Calculated properties

formula, symmetry, functional, calculated band gap [eV], observed
Al6NP4As, #156, PBEsol+D3(BJ), 0.25, -
Hf3Nb4N7, #12, SOGGA, 0.00, -
Ba2RuHgO6, #225, vdW-DF2, 0.00, -
CuInTe2, I-42d, HSE06, 1.03, "band gap 0.96 eV (chalcopyrite, 300 K)"